Simulation summary

CH2C(C)C(C)CHO + O → CH2C(C)C(C)CO + OH reaction with all species adsorbed on Ru(0001) by RPBE//rev-vdW-DF2 (remark: not checked against measurements) → reaction energy (each species adsorbed separately) 0.62 eV
amorphous Si3N4 with 4.3 NH2 and 4.3 NH per nm², reaction N-H* + HfCl4 → N-HfCl3* + HCl at a full inhibitor layer of trichloro(propyl)silane (bound by Si(nPr)Cl3 + H* → SiC3H7Cl2* + HCl; 2.6 per nm²), less one molecule per cell,, 1.16 nm² cell by ωB97M-V//r2SCAN+rVV10 (remark: not checked against measurements; its edge-sharing tetrahedra may be unusually reactive; one patch of a glass that a learned potential made; the slab has a lower form) → reaction energy (from the separated reactants to the separated products) 0.69 eV
dissociation of cyclic CH(SiI3)CHCHCHCH* into (Cp)* + SiI3* on Si-terminated Mo3Si(110) by optB88-vdW//rev-vdW-DF2 (remark: not checked against measurements) → reaction energy (each species adsorbed separately) -0.60 eV
CH3C(CH)O + O → CH3C(C)O + OH reaction with all species adsorbed on Cu(111) by r2SCAN+rVV10//rev-vdW-DF2 (remark: not checked against measurements) → reaction energy (each species adsorbed separately) 0.29 eV
hydroxylated monoclinic ZrO2(-111) facet bearing 4.5 bridging OH groups per square nanometer, reaction O-H* + MoO2Cl2 → O-MoO2Cl* + HCl at a full inhibitor layer of butanal (bound by butanal + H* → C4H9O*; 3.0 per nm²), less one molecule per cell,, A = 1.33 nm² per cell by optB88-vdW//r2SCAN+rVV10 (remark: not checked against measurements; other bonds change too) → reaction energy (from the separated reactants to the separated products) -0.74 eV
hydroxyl-terminated α-Al2O3(0001), 15.3 bridging OH per nm², reaction O-H* + O-Co(C5H5)* → (O)2Co* + CpH (later ligand exchange; following O-H* + CoCp2 → O-Co(C5H5)* + CpH; the grafted Co is bonded to one O and two OH of the surface), A = 1.37 nm² per surface cell by HSE06-D3(BJ)//r2SCAN+rVV10 (remark: not checked against measurements; its electronic state is in doubt; the initial surface has a lower form; the reference surface isn't in its lowest form; the surface rearranged as it relaxed) → reaction energy (to the separated products) 2.10 eV, reaction energy (to the separated products, at the best site found) 1.49 eV, reaction energy (to the adsorbed products, before desorption) 0.73 eV
*(CH3)3CNH2 → *(CH3)3CNH + *H over Mo(110) by RPBE//rev-vdW-DF2 (remark: not checked against measurements) → reaction energy (each species adsorbed separately) -0.57 eV
clean tungsten (110) surface, reaction C2H3O2* + H2O → AcOH + OH* at a full inhibitor layer of acetic acid (bound by AcOH → C2H3O2* + ½ H2; 7.4 per nm²), A = 1.48 nm² per cell by r2SCAN+rVV10 (remark: this method missed its lab check on layers' densities and losses) → reaction energy (from the separated reactants to the adsorbed products) 0.84 eV, reaction energy (from the separated reactants to the separated products) 1.15 eV, reaction energy (from the separated reactants to the separated products, with the surface annealed) 0.74 eV, desorption energy of the gaseous product 0.31 eV
*CHCHCHCHCCHO → *CCHCHCHCCHO + *H over Ir(211) by rev-vdW-DF2 (remark: not checked against measurements) → reaction energy (each species adsorbed separately) 0.09 eV
MoO(OH)Br2* + H* → MoOBr2* + H2O* on the Si-terminated (10-11) surface of hexagonal MoSi2 by optB88-vdW//rev-vdW-DF2 (remark: this method puts whole depositions too far uphill) → reaction energy (each species adsorbed separately) 0.37 eV
the reaction C2H5* → C2H4* + H* on Al/Rh-terminated RhAl(110) by rev-vdW-DF2 (remark: not checked against measurements) → reaction energy (each species adsorbed separately) -0.51 eV
the reaction SiI3N(C(CH3)(NCH3))(CH3)* → Me-amd* + SiI3* on Si-terminated NiSi2(111), Me-amd: N,N'-dimethylacetamidinate by rev-vdW-DF2 (remark: not checked against measurements; a lower, chelated state may have been missed) → reaction energy (each species adsorbed separately) -1.51 eV